Simulation summary

At the r2SCAN+rVV10 level, the reaction Si-O + HF → Si-F + H-O of one molecule with one Si-O bond in Si2N2O in the amorphous state (in the activated complex formed at one typical bond 1.61 Å long, with 3 O and 1 N around the attacked silicon and 2 Si around the outgoing oxygen at 122° to the bond) (remark: a learned potential made the glass; other bonds change too; the highest of 2 saddles; the attacked bond doesn't fully break) shows a q_Bader(attacked Si) of 3.20 e, a leaving O Bader charge of -1.57 e, a net Bader charge on the reacting molecule's F of -0.82 e and a Bader charge on the transferred H atom of 0.66 e.